{"formula": "orthorhombic Pt2CoMo", "sg": "Cmcm", "xc": "r2SCAN meta-GGA", "maximum local magnetic moment [Bohr magnetons]": 1.94, "μ0M [T]": 0.00, "absolute DOS spin polarization at EF [%]": 0.00, "ferromagnetic stabilization energy relative to the lowest competing magnetic order [meV per magnetic atom]": -66}
{"formula": "Fe4S3", "sg": "P63", "xc": "r²SCAN+rVV10", "maximum local magnetic moment [Bohr magnetons]": 2.95, "μ0M [T]": 0.00, "ferromagnetic stabilization energy relative to the lowest competing magnetic order [meV per magnetic atom]": -100}
{"formula": "ZrNbMn3Si", "sg": "P-3m1", "xc": "r2SCAN meta-GGA", "maximum local magnetic moment [Bohr magnetons]": 2.67, "μ0M [T]": 0.24, "absolute DOS spin polarization at EF [%]": 10, "ferromagnetic stabilization energy relative to the lowest competing magnetic order [meV per magnetic atom]": -71}
{"formula": "triclinic NbZrBaSe5", "sg": "P1", "xc": "r2SCAN meta-GGA", "maximum local magnetic moment [Bohr magnetons]": 0.54, "μ0M [T]": 0.00, "absolute DOS spin polarization at EF [%]": 0.00, "ferromagnetic stabilization energy relative to the lowest competing magnetic order [meV per magnetic atom]": -6}
{"formula": "monoclinic InMnYO5", "sg": "Cm", "xc": "r²SCAN+U", "remark": "the magnetic order is undecided", "maximum local magnetic moment [Bohr magnetons]": 2.74, "μ0M [T]": 0.37, "ferromagnetic stabilization energy relative to the lowest competing magnetic order [meV per magnetic atom]": 0.0}
{"formula": "monoclinic HfSc2N", "sg": "C2/m", "xc": "r2SCAN meta-GGA", "remark": "the magnetic order is undecided", "maximum local magnetic moment [Bohr magnetons]": 0.16, "μ0M [T]": 0.00, "absolute DOS spin polarization at EF [%]": 0.00, "ferromagnetic stabilization energy relative to the lowest competing magnetic order [meV per magnetic atom]": 0.0}
{"formula": "tetragonal Sn2Al2Co2Mn2Sr", "sg": "P4mm", "xc": "r2SCAN meta-GGA", "maximum local magnetic moment [Bohr magnetons]": 3.76, "μ0M [T]": 0.12, "absolute DOS spin polarization at EF [%]": 5, "ferromagnetic stabilization energy relative to the lowest competing magnetic order [meV per magnetic atom]": -27}
{"formula": "rhombohedral Ir5Ni5Ba4Rb6O30", "sg": "R-3m", "xc": "r2SCAN meta-GGA", "maximum local magnetic moment [Bohr magnetons]": 1.67, "μ0M [T]": 0.09, "absolute DOS spin polarization at EF [%]": 68, "ferromagnetic stabilization energy relative to the lowest competing magnetic order [meV per magnetic atom]": -26}
{"formula": "Mn5Pd4Ga3", "sg": "P4/mmm", "xc": "r2SCAN meta-GGA", "maximum local magnetic moment [Bohr magnetons]": 4.02, "μ0M [T]": 0.14, "absolute DOS spin polarization at EF [%]": 26, "ferromagnetic stabilization energy relative to the lowest competing magnetic order [meV per magnetic atom]": -39}
{"formula": "monoclinic Mn5MoC3", "sg": "Cm", "xc": "r2SCAN meta-GGA", "remark": "the magnetic order is undecided", "maximum local magnetic moment [Bohr magnetons]": 2.55, "μ0M [T]": 1.50, "absolute DOS spin polarization at EF [%]": 29, "ferromagnetic stabilization energy relative to the lowest competing magnetic order [meV per magnetic atom]": 4}
{"formula": "triclinic AlCoCu4Na2Cs4F24", "sg": "P1", "xc": "r²SCAN+U", "maximum local magnetic moment [Bohr magnetons]": 3.06, "μ0M [T]": 0.09, "ferromagnetic stabilization energy relative to the lowest competing magnetic order [meV per magnetic atom]": -65}
{"formula": "tetragonal Fe17K13O32", "sg": "I-4", "xc": "r²SCAN+U", "maximum local magnetic moment [Bohr magnetons]": 3.82, "μ0M [T]": 0.06, "ferromagnetic stabilization energy relative to the lowest competing magnetic order [meV per magnetic atom]": -325}
{"formula": "monoclinic iron trigallide", "sg": "P2/c", "xc": "r2SCAN meta-GGA", "maximum local magnetic moment [Bohr magnetons]": 2.30, "μ0M [T]": 0.00, "absolute DOS spin polarization at EF [%]": 0.00, "ferromagnetic stabilization energy relative to the lowest competing magnetic order [meV per magnetic atom]": -51}
{"formula": "cubic PdTiSb", "sg": "F-43m", "xc": "r²SCAN+rVV10", "remark": "the magnetic order is undecided", "maximum local magnetic moment [Bohr magnetons]": 0.86, "μ0M [T]": 0.00, "absolute DOS spin polarization at EF [%]": 0.00, "ferromagnetic stabilization energy relative to the lowest competing magnetic order [meV per magnetic atom]": -2}
{"formula": "trigonal Mn11V3Nb4", "sg": "P-3m1", "xc": "r2SCAN meta-GGA", "maximum local magnetic moment [Bohr magnetons]": 3.57, "μ0M [T]": 0.85, "absolute DOS spin polarization at EF [%]": 13}
{"formula": "TlCuCd3Zn7Co2S13", "sg": "Cm", "xc": "r2SCAN meta-GGA", "maximum local magnetic moment [Bohr magnetons]": 2.34, "μ0M [T]": 0.00, "ferromagnetic stabilization energy relative to the lowest competing magnetic order [meV per magnetic atom]": -78}